{"compound": "non-crystalline SiO2 carrying 4.1 OH per nm² of surface", "system": "C atom (in C4H12NSi; bonded to 3 H and N; one of 2 alike) of the adsorbed product of the step O-H* + SiMe2(NMe2)2 → O-SiMe2(NMe2)* + HNMe2, coverage 0.69 per nm²", "method": "r²SCAN ΔSCF on r²SCAN+rVV10 geometries", "remark": "its lab check passed, but had no case like this; one small patch, and a learned potential made the glass; the surface is metastable, as it has a lower form; the product may have lower forms", "BE(C 1s) relative to E_vac of the surface prior to adsorption (single-line experimental calibration) [eV]": 291.25}
{"compound": "a-InGaZnO4 cooled at a rate of 3 × 10¹² K/s", "system": "O atom (bonded to 1 In and 2 Ga; 2.82 Å from the defect) at an O vacancy holding one H (charge +1; as H on metal; the missing O was bonded to 3 In and 1 Zn; nearest metals In at 2.1 Å, In at 2.1 Å, In at 2.5 Å, Zn at 2.7 Å and Ga at 3.1 Å)", "method": "LAK on r²SCAN geometries", "remark": "such values missed their lab check; a learned potential made the glass", "¹⁷O quadrupole coupling C_Q (eQV_zz/h) [MHz]": 5.37}
{"compound": "wurtzite GaN", "space_group": "P63mc", "system": "Mn on Ga's site, charge +2, spin 1, about C3v symmetry, nucleus: Ga with 4 N at 1.94 to 1.96 Å, 5.53 Å from the atom with the most spin, mean of 3 alike", "method": "HSE06 hybrid DFT", "nuclear quadrupole coupling constant (NQCC) of gallium-69 [MHz]": 5.84, "nuclear quadrupole coupling asymmetry η": 0.63, "Voronoi atomic spin population ρ [electrons]": 0.000}
{"compound": "a-InGaZnO (In:Ga:Zn = 1:3:6)", "system": "In atom (bonded to 5 O at 2.05 to 2.31 Å), defect-free, quenched sample 4", "method": "HSE06 on r²SCAN geometries", "remark": "such values missed their lab check, which had only other elements; a learned potential made the glass", "C_Q(¹¹⁵In) [MHz]": 334}
{"compound": "gaseous SnCl3(O2CH)", "system": "name: trichloro(formato)tin", "method": "binary-encounter-Bethe (BEB) theory on Hartree-Fock orbitals with an ωB97M-V threshold", "remark": "not checked against measurements", "k_ion (Maxwellian electrons, k_BT = 2 eV) [m³/s]": 1.6e-16, "k_ion (Maxwellian electrons, k_BT = 3 eV) [m³/s]": 1.9e-15, "k_ion (Maxwellian electrons, k_BT = 5 eV) [m³/s]": 1.6e-14, "k_ion (Maxwellian electrons, k_BT = 10 eV) [m³/s]": 9.5e-14}
{"compound": "gas-phase dissociation WO2(NMe2) → WO(NMe2) + O", "method": "B2GP-PLYP-D3(BJ)//ωB97X-D3(BJ)", "remark": "not checked against measurements", "BDE at 0 K [eV]": 7.73}
{"compound": "AlN (aluminium nitride)", "space_group": "P6_3mc", "system": "Mg_Al at an (a+c)-type threading mixed dislocation, Burgers vector 1/3⟨11-23⟩, line along [0001], glide plane (1-100), lowest core structure found, one defect per 10.0 Å of line", "method": "dielectric-dependent r²SCAN hybrid on r²SCAN geometries", "remark": "the same calculation in r2SCAN missed its lab check in Si; may not be converged with the cell's size", "binding energy to the dislocation in charge state -1 (positive = attractive) [eV]": 1.33}
{"compound": "GeCl2⁻ + C2H4⁺ ion-pair channel of gas-phase GeCl2(C2H4) under electron impact", "method": "PBE0-D3(BJ)//ωB97X-D3(BJ)", "remark": "not checked against measurements", "E_th (thermochemical, 0 K) [eV]": 9.05}
{"compound": "RhSi", "space_group": "Pnma", "system": "free-standing 0.32 nm thick (001) film, 4 atomic layers, both faces Si-terminated and cut 0.93 Å above the next Rh layer", "method": "RPBE on rescaled r²SCAN geometries", "remark": "not checked against measurements; the relaxation wasn't fully converged", "formation energy per atom relative to the parent bulk crystal at 0 K [eV per atom]": 1.038, "excess energy per unit nominal surface area at 0 K [J m-2]": 1.90}
{"compound": "otherwise hydrogen-terminated Ge(001) 2x1 surface", "system": "reaction SiHCl3(g) → SiCl3* + H* (dissociative adsorption) at the two atoms of one dimer (bare Ge and bare Ge), 2.56 nm² cell", "method": "rev-vdW-DF2//r²SCAN+rVV10", "remark": "not checked against measurements", "adsorption energy of the reactant before it reacts (negative values mean binding) [eV]": -0.37, "reaction energy ΔE, separated reactants → product [eV]": -1.51}
{"compound": "loss of H⁻ from H2NCH2CH2NH2 on gas-phase electron attachment to leave neutral NH2CHCH2NH2", "system": "parent molecule: ethylenediamine", "method": "CCSD(T)//ωB97X-D3(BJ)", "remark": "not checked against measurements", "E_th (thermochemical, 0 K) [eV]": 3.14}
{"compound": "ferroelectric LiNbO3", "space_group": "R3c", "system": "interstitial Na", "method": "HSE06 hybrid DFT", "remark": "the guest may have taken a host atom's site; this charge state isn't settled", "d_min(Na–O), q = +1 [Å]": 2.16, "d_min(Na–O), q = 0 [Å]": 2.16}